* β-silicon nitride, Ge_N defect, global-minimum configuration found for each charge state: HSE06 hybrid DFT (remark: not checked against measurements) relaxation volume at charge -1, Fermi level at the top of the valence band 12.4 Å^3, relaxation volume for q = -1, EF at the CBM 10.2 Å^3, slope of defect formation energy vs. (001) biaxial tensile strain, charge state -1, Fermi level at VBM -260 meV/%, rate of change of the formation energy with uniaxial-stress tensile strain along [100], q = -1, Fermi energy at the valence band edge, lowest value over orientations -228 meV/%, maximum strain derivative of the defect formation energy over orientations, uniaxial tension along [100], charge state -1, Fermi level at the VBM 115 meV/%
* Ca₃Al₂Ge₂ (calcium aluminum germanide) (Immm), r²SCAN geometry, a < b < c setting: r²SCAN + Boltzmann transport with a constant mean free path (remark: this method missed its lab check; a component's sign depends on the scattering that is assumed; so anisotropic that a polycrystal's value can lie far from the mean) low-field ordinary Hall constant at 295 K for a field applied along the a direction (positive if hole-like) 2.42 ×10⁻¹⁰ m³/C, ordinary low-field Hall coefficient RH for B ∥ b at 295 K (negative for electrons) 0.487 ×10⁻¹⁰ m³/C, RH (ordinary, B → 0, B ∥ c, T = 295 K, negative if electron-like) 4.40 ×10⁻¹⁰ m³/C, ordinary RH at 295 K (low-field limit, directional average, negative if electron-like) 2.43 ×10⁻¹⁰ m³/C
* gaseous zirconium tetrafluoride (ZrF4), Zr atom (bonded to 4 F), isolated molecule: r²SCAN ΔSCF on r²SCAN+rVV10 geometries (remark: its lab check passed, but lacked some of these elements; its calibration, in a metal, may not carry over; less sure for a transition metal in a compound) zirconium 3d5/2 ionisation energy referred to the vacuum level and calibrated against one measured line 190.65 eV
* gas-phase reaction InH2(tBu) → InH + isobutane: transition-state theory on ωB97M(2)//ωB97M-V (remark: not checked against measurements) log10 of the high-pressure-limit rate constant in s⁻¹ at 200 °C -9.6, log10 of the high-pressure-limit rate constant in s⁻¹ at 300 °C -5.5, log10 of the high-pressure-limit rate constant in s⁻¹ at 400 °C -2.6
* wurtzite GaN with 8.33% Be and 8.33% Sn on the cation sublattice, fully relaxed, single Ga₄₀Be₄Sn₄N₄₈ SQS: HSE06 hybrid DFT (remark: not checked against measurements) lattice parameter a 3.184 Å, c-axis length 5.168 Å
* gas-phase dissociative ionization e⁻ + AsH2(OiPr) → AsH(OiPr) + H⁺ + 2 e⁻: PBE0-D3(BJ)//ωB97X-D3(BJ) (remark: not checked against measurements) Eth (thermochemical, 0 K) 16.46 eV
* a-Al₂O₃ with a surface OH coverage of 7.2 per nm², MoO2Cl2 adsorbed on a full inhibitor layer of ethanol (bound by EtOH + OH* → C2H5O* + H2O; 5.4 per nm²), less one molecule per cell,, in-plane cell area 1.11 nm²: optB88-vdW//r²SCAN+rVV10 (remark: not checked against measurements; one patch of a glass that a learned potential made; the slab has a lower form) molecular ΔE_ads (negative for binding) -1.03 eV
* amorphous multicomponent oxide with In, Ga and Zn cations in a mole ratio of 5:1:3, In atom (bonded to 6 O; 3.89 Å from the defect) at an O vacancy holding two H (charge 0; as two H on metals; the missing O was bonded to 2 In and 1 Zn; nearest metals In at 2.1 Å, In at 2.1 Å, Zn at 2.2 Å, In at 3.2 Å and Zn at 3.2 Å): r2SCAN meta-GGA (remark: not checked against measurements; a learned potential made the glass; with the core hole its sign may differ) In 1s XPS binding energy shift (initial-state approximation) referenced to the mean of all In sites in the defect-free film -0.23 eV, defect-induced initial-state shift in the In 1s binding energy of the same atom -0.06 eV
* hydrogenated amorphous Si network (H₁₂Si₁₀₈) in which 10% of the atoms are H, reaction Si-H + H2O → Si-OH + H2 of one molecule with one Si-H bond, at the bond with the lowest-energy activated complex found: r²SCAN on r²SCAN+rVV10 geometries (remark: barely checked against measurements; a learned potential made the glass; probably about 0.2 eV too low, to judge by coupled cluster on molecules) ETS − E(lowest state of the molecule beside the bond) 1.63 eV
* CoCl₂ + SiH₃ → CoCl + SiH₃Cl (abstraction, gas phase): transition-state theory with Eckart tunneling on PW6B95-D3(BJ)//ωB97X-D3(BJ) (remark: not checked against measurements; in ωB97M-V at 300 °C it's limited by collisions, so only an upper bound; part of the path wasn't followed, so the barrier may be higher; overstated, as the saddle lies below the reactants) log10(k∞/cm³ molecule⁻¹ s⁻¹) at 100 °C -9.4, log10(k∞/cm³ molecule⁻¹ s⁻¹) at 200 °C -9.3, log10(k∞/cm³ molecule⁻¹ s⁻¹) at 300 °C -9.3, log10(k∞/cm³ molecule⁻¹ s⁻¹) at 400 °C -9.2
* elementary step CH₂CHOH* + * → CH₂COH* + H* on Ir(111): r²SCAN+rVV10//rev-vdW-DF2 (remark: the same calculation in rev-vdW-DF2 missed its lab check) activation energy from the adsorbed reactant 0.45 eV, saddle-point energy with respect to the gaseous reactant -1.38 eV
* monoclinic hafnium dioxide, Ti_Hf defect, neutral charge state: HSE06 hybrid DFT nearest-neighbor Ti–O distance 1.87 Å, Ti–O stretching force constant for the nearest O atom 8.0 eV/Å², Ti–O distance to the 2nd nearest O atom 1.92 Å, bond-stretching force constant between titanium and its 2nd closest oxygen atom 4.4 eV/Å², interatomic distance r(Ti–O) to the 3rd closest O atom 2.00 Å, Ti–O stretching force constant for the 3rd nearest O atom 3.0 eV/Å²
* free-standing 1T-ZrS₂ monolayer with Mn at the Zr site: HSE06 hybrid DFT (remark: such values missed their lab check) acceptor level (0/−) above Ev 0.99 eV, acceptor level (0/−) below Ec 1.06 eV, (0/-1) charge transition level relative to the vacuum level -6.12 eV, double acceptor level (−/2−) above Ev 1.61 eV, double acceptor level (−/2−) below Ec 0.45 eV, (-1/-2) charge transition level relative to the vacuum level -5.50 eV
* hydrogen-containing amorphous carbon (36 at.% H, cell formula C₉₆H₅₄), reaction C=C + HF → C(F)-CH of one molecule with one C=C bond, at one 1.35 Å bond picked as typical, with the attacked C bonded to 3 C, and the double bond's other C to 1 H and 2 C at angles of 120° and 124° to the bond: r²SCAN+rVV10 (remark: not checked against measurements; the glass is a bond-switching model) pre-reactive complex energy relative to the separated reactants (free molecule and empty glass) -0.42 eV
* Mo(110) with Ir on 1/4 of the lattice sites of the first layer: r²SCAN+rVV10 (remark: the added element's arrangement is assumed) E_vac − EF 4.73 eV
* Si substituting for Mo at the coincidence interface of tetragonal MoSi2(110) with Ru(0001), 1.24 nm² per antisite atom, 7:19 coincidence of surface unit cells, 4.2° in-plane rotation, strain in Ru of 1.6% and 1.3%: DFT (PBEsol) (remark: the same calculation in r2SCAN missed its lab check; an idealized interface, with no sites tried inside the Ru; a lower structure may exist; a lower, rearranged form isn't counted; the conductor would break within itself first) per-antisite change in the ideal work of separation (Rice–Wang), MoSi₂ fracture surface, negative if embrittling -0.89 eV
* gas-phase reaction V(NtBu)(NMe2)3 → V(NtBu)H(NMe2)2 + MeN=CH2: r²SCAN-D4//PBE0-D3(BJ) (remark: not checked against measurements) ΔH‡_298K for a single step 187.8 kJ/mol
* Bi-doped 3C-SiC (F-43m) with 3.7% of the Si sites substituted (1.8×10²¹ cm⁻³), periodic neutral impurities, r2SCAN lattice of the undoped host, spin-orbit coupling neglected: LAK on r²SCAN geometries (remark: the same calculation in HSE06 missed its lab check) computed carrier-induced bandgap shift at matched electron density (undoped host, uniform neutralising background) -0.060 eV, Drude effective mass of the pure host with as many conduction electrons on a homogeneous positive background 0.385 m_e, unscreened ωp of the jellium-compensated pristine host at equal electron concentration 2.53 eV
* same-plane nearest-neighbor sulfur vacancy pair in an isolated 2H-WS₂ monolayer: HSE06 hybrid DFT (remark: such sites, shapes and spins missed their lab check) overall spin moment when the charge is 0 0.0 μB, overall spin moment when the charge is -1 1 μB
* hydrogenated amorphous SiCN with 21 atomic percent hydrogen (simulated as Si₄₆N₃₂C₂₆H₂₈), one Cl2 molecule, most favorable site in one cell, center to nearest glass atom 2.6 Å before insertion, shortest contact after insertion 2.38 Å for Cl–H, no thermal motion: r²SCAN+rVV10 (remark: the glass is a bond-switching model; for the intact gas, which may also react with the glass) highest harmonic frequency of the guest (host atoms fixed) 400 cm^-1, 2nd highest harmonic vibrational wavenumber of the guest in the rigid glass 170 cm^-1, harmonic vibrational frequency of the guest's 3rd highest mode with the glass atoms frozen 150 cm^-1, 4th highest guest harmonic frequency in the frozen-host approximation 100 cm^-1, 5th highest guest harmonic frequency in the frozen-host approximation 80 cm^-1, 6th highest guest harmonic frequency in the frozen-host approximation 60 cm^-1
* complexation equilibrium [Pd(H₂O)₄]²⁺ + C₃H₃N₂⁻ ⇌ [Pd(C₃H₄N₂)(OH)(H₂O)₂]⁺ + H₂O in water, ligand, in any protonation state: imidazole: PBE0-D3(BJ)/SMD//B3LYP-D4 with 12 explicit outer waters (remark: the same calculation in ωB97M-V/SMD missed its lab check; the method's mean absolute error on like measurements is 2.2 log units; a structure keeps a stray imaginary mode) common logarithm of the equilibrium binding constant at 25 °C 22.5
* rhodium silicide (RhSi) (P2₁3), V_Rh defect: r²SCAN + dilute-defect thermodynamics (remark: not checked against measurements) effective defect formation energy in the stoichiometric compound at low temperature 1.12 eV
* the aqueous reaction HF + S(GeH3)(GeH2OH) → GeH2F(OH) + SH(GeH3), undissociated molecules at 1 mol/L in pure water, no explicit solvent: LC-ωPBE-D3(BJ)/SMD//B3LYP-D4 (remark: checked against only a few measurements; the continuum hydrates HF too weakly) Gibbs free energy of reaction at 25 °C -20.6 kJ/mol
* vacuum-separated Hf₀.₅Zr₀.₅O₂ (001) slab containing 6 cation planes and constructed from the non-centrosymmetric orthorhombic structure (space group Pca2_1), polar axis c, Hf and Zr in alternate planes, with 2 × (F⁻ added on the positive face and O replaced by F on the negative face) per 26 Å² cell, faces named by its polarization as cut: r²SCAN+rVV10 (remark: not checked against measurements; the film left that phase as it relaxed, and what it became depends on the search) area-normalized excess energy ΔE/2A (average of both faces, relative to the crystal and free HF and H₂O at 0 K) -0.024 J m-2, excess energy over the bulk monoclinic (P21/c) polymorph and free HF and H₂O molecules at 0 K 32.7 meV per cation, vacuum level (VL) offset of the +P face with respect to the −P face 0.01 eV
* cubic BAs (F-43m), interstitial Li, in the lowest form on its migration path: HSE06 hybrid DFT (remark: not checked against measurements) isotropic elastic dipole in charge state +1 with the Fermi level at the VBM (positive for lattice expansion) 6.5 eV
* Mg-Pt-Al compound Mg₃Pt₂Al (Fd3̄m), DFT-r2SCAN optimised crystal structure: LAK specific Sharvin conductance, (001) plane 0.411 ×10¹⁵ S/m², specific Sharvin conductance, (110) plane 0.428 ×10¹⁵ S/m², specific Sharvin conductance, (111) plane 0.413 ×10¹⁵ S/m²
* Ba-In compound BaIn (Cmcm), structure optimized with r2SCAN, axes chosen so that b > a > c: PBEsol + Boltzmann transport with a constant mean free path (remark: not checked against measurements) transverse orbital magnetoresistance ratio averaged over three axes for field times mean free path of 100 T nm 3.5 %, transverse orbital magnetoresistance ratio averaged over three axes for field times mean free path of 1000 T nm 98 %, orbital Δρ/ρ (B ∥ I, three-axis average, Bℓ = 100 T nm) 1.4 %, orbital Δρ/ρ (B ∥ I, three-axis average, Bℓ = 1000 T nm) 19 %
* bare (110) face of tungsten, MoOCl4 adsorbed on a full inhibitor layer of butanethiol (bound by BuSH → C4H9* + S* + ½ H2; 2.7 per nm²), in-plane cell area 1.48 nm²: transition-state theory on r²SCAN+rVV10 (remark: not checked against measurements; the inhibitors move aside, over an unknown barrier; with estimated vibrations) molecular desorption activation energy from the local Arrhenius slope at 400 °C 2.18 eV, log10(A_des / s⁻¹) for molecular desorption at 400 °C 18.0, base-10 logarithm of the rate constant for desorption of the intact molecule in s⁻¹ at 250 °C -3.1, base-10 logarithm of the rate constant for desorption of the intact molecule in s⁻¹ at 400 °C 1.6, base-10 logarithm of the rate constant for desorption of the intact molecule in s⁻¹ at 550 °C 4.6
* dimerized Si(100)-(2×1) with one terminal Si-Cl bond per dimer atom, etch step (*Si)2(*SiCl)SiCl + CF2(g) → (*Si)(*SiCl)SiCl-CF2-*Si (CF2 inserting into the Si-Si back bond), A_cell = 1.18 nm²: HSE06-D3(BJ)//r²SCAN+rVV10 (remark: r2SCAN+rVV10 missed its lab check on barriers) energy barrier from the adsorbed reactants to the transition state 0.57 eV, transition-state energy relative to the separated reactants 0.47 eV, Ea (reverse) 1.78 eV, overall Ea (max. rise from any state to a later state) 0.57 eV
* ZrAl3 (I4/mmm), (101) surface, outer planes as cut: Al/Al/Al/Al at depths of 0.0/0.5/1.0/1.5 Å, number 1 by rising energy of 2 such terminations, which differ deeper down, axes: 4.0 × 4.0 × 17.3 Å: rev-vdW-DF2 (remark: not checked against measurements) E_vac − EF 4.73 eV [experiment: ZrAl3 (phase not stated): work function = 3.31 eV (1400 K, approximate)]
* polar orthorhombic (Pca21) Hf0.5Zr0.5O2 with Sc on 6.25% of the cation sites and F on 3.12% of the anion sites, stress-free, one quasi-random Hf15Zr15Sc2O62F2 cell, uniform polarization reversal through the tetragonal structure: HSE06 on r²SCAN+rVV10 geometries computed E_gap (at the transition state) 5.98 eV
* RuAl (CsCl prototype), Σ3 (111)[11̄0] symmetric tilt grain boundary, Mn on Ru site, one Ru atom replaced by solute per 0.62 nm² of GB, 1.2 Å from the boundary plane: r2SCAN meta-GGA (remark: not checked against measurements) E_seg vs. substitutional solute in bulk RuAl (E_seg < 0: segregation favored) -0.05 eV